DFT results

| Formula | Space group | Case | Functional | Remark | Result |
|---|---|---|---|---|---|
| one added water molecule (whole or as two hydroxyls) in amorphous In-Ga oxide (In:Ga = 3:1) | - | at a site beside a void where it rests at charge 0 as two hydroxyls, with O bonded to Ga at 1.97 Å, In at 2.23 Å, In at 2.63 Å, and O bonded to Ga at 1.91 Å, In at 2.28 Å | HSE | a learned potential made the glass; not checked against measurements, and a related check on crystals missed; one site in one model | reaction energy for dissociation of the molecule into two hydroxyls -0.86 eV |
| hexagonal GaN | - | F(N)–F(N) complex, lowest-energy configuration for each charge state | HSE | the pair may not be bound; not checked against measurements | min eig(Pij), elastic dipole tensor, q = +4, EF − E_VBM = 0 (positive for expansion) 12.3 eV; median eigenvalue of Pij for q = +4 and EF = Ev (positive = lattice expansion) 24.1 eV; elastic dipole tensor, max. principal value (q = +4, EF at VBM, > 0 for expansion) 25.7 eV |
| one Al atom on free-standing graphene with a divacancy whose 4 rim atoms are replaced by O | - | at the transition state for passing through | r²SCAN+rVV10 | - | perpendicular distance from the mid-plane of the sheet 1.65 Å; Bader effective charge of Al, positive for electron loss 0.99 e; d_min(Al–O) 1.86 Å; deformation energy of the sheet 1.79 eV |
| gas-phase dissociation ZnMe2(NCMe) → ZnMe(NCMe) + CH3 | - | NCMe: acetonitrile | PBE0-D3(BJ)//ωB97X-D3(BJ) | not checked against measurements | bond strength (BDE, 0 K) 2.91 eV |
| gas-phase dissociative ionization e⁻ + NMe2Pr → nPr + NMe2⁺ + 2 e⁻ | - | parent molecule: N,N-dimethylpropylamine | ωB97M-V//ωB97X-D3(BJ) | a ground state's spin is unsure; the ion is taken intact, though it has a lower isomer | 0 K thermochemical limit for the reaction 12.09 eV |
| methylated amorphous SiO2 as a model for SiOCH, with 2.8 Si–CH3 nm⁻² and 1.4 OH nm⁻² | - | reaction imidazole → N2C3H3* + H* (by N-H scission, opening one of the surface's Si-O bonds), 1.45 nm² surface unit cell, gas-phase pressure of 10 Pa | transition-state theory on HSE06-D3(BJ)//r²SCAN+rVV10 | r2SCAN+rVV10 missed its lab check on sticking probabilities; a lower path may exist; one patch of a glass that a learned potential made; the slab may have a lower form; with estimated vibrations | log k (base 10, k in s⁻¹) for the surface reaction from the adsorbed state at 250 °C -12.5 |
| C11b WSi2 (115)[1-10] symmetric tilt grain boundary | - | - | GGA-PBEsol | not checked against measurements | grain boundary formation energy 2.088 J/m² |
| bimolecular oxidative-addition reaction between RhCl(PF3)(g) and SiH2Cl2(g) producing Rh(SiH2Cl)Cl2(PF3)(g) | - | - | ωB97M-V//ωB97X-D3(BJ) | this method missed its lab check on transition metals' reaction enthalpies | enthalpy change of the reaction at 298 K -89.5 kJ mol⁻¹; ΔG of reaction at 100 °C and 1 bar -23.6 kJ mol⁻¹; ΔG of reaction at 200 °C and 1 bar -5.0 kJ mol⁻¹; ΔG of reaction at 300 °C and 1 bar 13.6 kJ mol⁻¹; ΔG of reaction at 400 °C and 1 bar 32.1 kJ mol⁻¹ |
| isolated Si⁰–Re⁰ atom pair | - | energies in the center-of-mass system, collision at zero impact parameter, lowest state found | scalar-relativistic r²SCAN | not checked against measurements; lacks spin-orbit coupling, which matters here | closest-approach distance at 1 eV 1.700 Å; closest-approach distance at 3 eV 1.640 Å; closest-approach distance at 10 eV 1.501 Å; closest-approach distance at 30 eV 1.296 Å; closest-approach distance at 100 eV 1.033 Å |
| rhombohedral YOF | R-3m, #166 | Ta(Y) defect | HSE | - | r_min(Ta–O), charge state q = -2 2.01 Å; off-centre displacement of the Ta atom at charge -2 0.99 Å; r_min(Ta–O), charge state q = -3 1.96 Å; off-centre displacement of the Ta atom at charge -3 0.72 Å |
| amorphous In-Ga-Zn oxide (In:Ga:Zn = 1:2:1) | - | O atom (bonded to 1 In, 1 Ga and 2 Zn at 1.93 to 2.29 Å), defect-free, quenched sample 2 | HSE06 on r²SCAN geometries | such values missed their lab check; a learned potential made the glass; the sign means little, as η is near 1 | ¹⁷O C_Q 2.26 MHz |
| Ni2Al3 | P-3m1, #164 | - | r²SCAN | - | bulk modulus B (uniform strain, no internal relaxation) 145 GPa |
| an extra H atom in amorphous TaN | - | mean over cells, at the most stable site | r²SCAN | a learned potential made the glass | distance from H to the nearest host atom 1.88 Å; coordination number of H 2.7 |
| sp²-bonded amorphous phase of BN | - | one Xe atom | PBE0-D3(BJ) on r²SCAN+rVV10 geometries | not checked against measurements; the glass is a bond-switching model | overall permeation barrier along the optimal minimum-energy path (MEP) through the glass, referenced to the isolated gas species (5-cell median) 4.28 eV; median diffusion activation energy ED (5 cells, maximum along the most favourable pathway through the glass, measured from the most stable site) 4.43 eV |
| Si(100)-(2×1), with one H on each dimer atom | - | etch step (*Ge)(*Si)(*SiH)SiH + H(g) → (*Ge)(*SiH)SiH2 + *Si• (H• breaking the Si-Si back bond; Ge in place of one of the site's Si neighbours), 1.18 nm² cell | HSE06-D3(BJ)//r²SCAN+rVV10 with a CCSD(T) cluster correction | not checked against measurements | energy of reaction, separated reactants to product -0.93 eV |
| wurtzite Al0.67Sc0.33N with Ge on 18.8% of the cation sites and compensating vacancies on 6.25% of the cation sites | - | stress-free, one quasi-random Al20Sc16Ge9N48 cell, uniform polarization reversal through the layered hexagonal structure | LDA | the same calculation in r2SCAN+rVV10 missed its lab check; real films switch at far lower fields | homogeneous-switching coercive field from the path's steepest slope, forward 11.8 MV/cm; intrinsic coercive field from the maximum slope of the switching path, backward 13.4 MV/cm |
| freestanding (111)-oriented Hf0.5Zr0.5O2 thin film 5 cation layers thick, cut from the ferroelectric orthorhombic Pca2_1 phase | - | P along c, Hf and Zr ordered on alternate planes, F substituted for 1 O per 45 Å² on each face, 2 F per O removed | r²SCAN on r²SCAN+rVV10 geometries | not checked against measurements | parent bulk phase energy with the monoclinic (P21/c) bulk set to zero 54.6 meV per cation; vacuum level difference between the polar faces (positive minus negative) -1.49 eV |
| hydrogenated amorphous silicon carbide (a-SiC:H, 42 at.% H, Si40C44H60 cell) | - | reaction Si-H + H2O → Si-OH + H2 of one molecule with one Si-H bond, for one 1.49 Å bond picked to give a low-energy transition state, where H bonded to 1 Si is displaced from a four-coordinate Si (H at 1.49 Å, C at 1.85, 1.93 and 1.97 Å) | r²SCAN on r²SCAN+rVV10 geometries | the same calculation in r2SCAN+rVV10 missed its lab check on reaction energies; the glass is a bond-switching model | energy of reaction (referenced to the free gas and pristine glass, with the byproduct desorbed to the gas phase, negative when favorable) -0.88 eV |
| reaction Al(Cp)* → Al* + (Cp)* on Al/Ir-terminated IrAl(110) | - | - | RPBE//rev-vdW-DF2 | this method puts whole depositions too far uphill | reaction energy with each species adsorbed separately 1.13 eV |
| reaction Al(acac)(CH3)2* → Al(acac)(CH3)* + CH3* on Al/Co-terminated CoAl(110) | - | acac: acetylacetonate | optB88-vdW//rev-vdW-DF2 | the same calculation in rev-vdW-DF2 missed its lab check; the program warned about an electronic state | activation energy from the adsorbed reactant 0.19 eV; ETS − E(gas-phase reactant) -1.63 eV |
| elementary step N2O* + * → N2* + O* on Ru(0001) | - | - | optB88-vdW//rev-vdW-DF2 | the same calculation in rev-vdW-DF2 missed its lab check | activation energy from the adsorbed reactant 0.04 eV; ETS − E(gas-phase reactant) -1.17 eV |
| MgO | Fm-3m, #225 | Hg(Mg) defect, lowest-energy configuration for each charge state | DD-r²SCAN | the supercell may bias an open shell's anisotropy; not checked against measurements | lowest (most negative or least positive) strain derivative of the formation energy among defect orientations, (001) biaxial tension, charge state +1, Fermi level at the valence band maximum -205 meV/%; max. slope of formation energy vs. (001) biaxial tensile strain across orientational variants of the defect, q = +1, EF = VBM -80 meV/%; dE_f/dε for uniaxial stress ∥ [110] (ε > 0 in tension, q = +1, EF = E_VBM, min. over orientations) -96 meV/%; formation energy change per unit tensile strain under [110] uniaxial stress, highest value over orientations, q = +1, EF at the valence band maximum -38 meV/% |
| amorphous Si3N4 with 4.3 NH2/nm² and 4.3 NH/nm² vs amorphous SiO2 with 4.1 OH/nm² | - | initial uptake of trichloro(cyclopentadienyl)hafnium with no inhibitor, p_precursor = 10 Pa | transition-state theory on ωB97M-V//r²SCAN+rVV10 (no better than guessing on published processes) | r2SCAN+rVV10 missed its lab check on sticking probabilities; first steps on ideal surfaces, not a film's selectivity; one patch of a glass that a learned potential made; the slab has a lower form; this approach missed its lab check on selectivity; uptake on SiO2 may be too low | log10[uptake rate on Si3N4 / uptake rate on SiO2] at 150 °C 1.9; log10[uptake rate on Si3N4 / uptake rate on SiO2] at 250 °C 1.9; log10[uptake rate on Si3N4 / uptake rate on SiO2] at 350 °C 1.4 |
| α-Al2O3 | R-3c | Si on Al's site, in its lowest form at each charge | HSE | not checked against measurements | min eig(Pij), elastic dipole tensor, q = +1, EF − E_VBM = 0 (positive for expansion) -7.2 eV; median eigenvalue of Pij for q = +1 and EF = Ev (positive = lattice expansion) -7.2 eV; elastic dipole tensor, max. principal value (q = +1, EF at VBM, > 0 for expansion) 1.6 eV |
| 180° domain wall on the (11-20) plane in wurtzite SiC | - | IDB in the armchair configuration | r²SCAN | not checked against measurements | domain wall energy per unit area 529.8 mJ/m²; Peierls energy barrier for one-step translation of the whole domain wall 587.3 mJ/m²; difference in polarization between the domains on either side of the wall 381.9 μC/cm² |
| β-phase Si3N4(0001) with surface group densities of 6.0 nm⁻² (NH2) and 6.0 nm⁻² (NH) | - | reaction N-H* + MoF6 → N-MoF5* + HF (first ligand exchange), slab model with a 1.50 nm² lateral cell | transition-state theory on RPBE//r²SCAN+rVV10 | r2SCAN+rVV10 missed its lab check on barriers; a lower path may exist | log10 of the rate in s⁻¹ per unoccupied site for gas-phase reactant at 1 Torr crossing the barrier at 100 °C -15.2; log10 of the rate in s⁻¹ per unoccupied site for gas-phase reactant at 1 Torr crossing the barrier at 200 °C -11.9; log10 of the rate in s⁻¹ per unoccupied site for gas-phase reactant at 1 Torr crossing the barrier at 300 °C -9.7; log10 of the rate in s⁻¹ per unoccupied site for gas-phase reactant at 1 Torr crossing the barrier at 400 °C -8.1 |
| amorphous SiBCN with 8% H (modelled as Si28B24N54C8H10) | - | reaction B-N + H2O → B-OH + H-N of one molecule with one B-N bond, at one 1.46 Å bond picked for a low transition state, with the attacked B bonded to 2 N and 1 C, and the leaving N to 1 B and 2 Si at angles of 109° and 114° to the bond | PBE0-D3(BJ) on r²SCAN+rVV10 geometries | the glass is a bond-switching model; this glass's gap and easiest reactions may be those of defects; the attacked bond doesn't fully break | theoretical Eg (Γ point, TS) 4.29 eV; theoretical supercell band gap at Γ in the product state 4.16 eV |
| zinc blende Ge0.5Si0.5 | F-43m, #216 | Se(Ge) defect, ordered model, q = +2 | r²SCAN | - | nearest-neighbor Se–Si distance (4 Si atoms) 2.53 Å; stretching force constant between selenium and each of its 4 nearest silicon atoms 2.2 eV/Å² |
| gas-phase dissociation Zr(MeCp)2Me(OMe) → Zr(MeCp)2Me + OCH3 | - | - | r²SCAN-D4//ωB97X-D3(BJ) | not checked against measurements | bond strength (BDE, 0 K) 4.18 eV |
| a-InGaZnO4 at a low density of 4.75 g/cm³ | - | Ga atom (bonded to 4 O at 1.83 to 1.87 Å) (the lower in coupling of 2 such), sample 5, generated by quenching, no defect introduced | LAK on r²SCAN geometries | such values missed their lab check; a learned potential made the glass | C_Q (e²qQ/h) of ⁷¹Ga -10.0 MHz |
| Pt adatom on free-standing graphene with a F-passivated six-atom pore (one ring missing), one F on each of the 6 rim atoms | - | - | r²SCAN+rVV10 | this method missed its lab check | energy at the penetration transition state, referenced to the free atom -0.12 eV; transition-state energy of through-layer migration, bulk platinum as reference 5.99 eV; energy at the top of the pass-through path measured from the adatom state on the pristine monolayer 1.63 eV |
| HfO2 on Si(001) with an interfacial SiO2 layer | - | interstitial H (charge +1; 0.9 Å into the Si from the Si/SiO2 interface at the channel's upper face; nearest its centre are H at 0.0 Å, Si at 1.6 Å and Si at 1.6 Å) in a stack | PBEsol on HSE06 geometries | atoms' shifts narrowly missed their lab check; one small model of the interface | defect-induced initial-state Si 2p binding-energy shift for one atom 1.6 Å from the defect center (lower-valued of 2 site types at that distance) 0.96 eV; initial-state Si 2p core-electron binding energy shift (ΔCEBE) induced by the defect on one atom lying 1.6 Å from its centre, the higher in value of 2 classes at that radius 1.08 eV; mean initial-state O 1s core-level shift (CLS) in binding energy due to the defect for 2 atoms at 2.5 Å from its centre 0.77 eV; initial-state Si 2p BE with the defect minus that without it, for one atom 3.0 Å from the defect center 0.32 eV; initial-state O 1s BE with the defect minus that without it, for one atom 3.1 Å from the defect center 0.37 eV; defect-induced initial-state Si 2p binding-energy shift for one atom 3.2 Å from the defect center (lower-valued of 2 site types at that distance) 0.35 eV |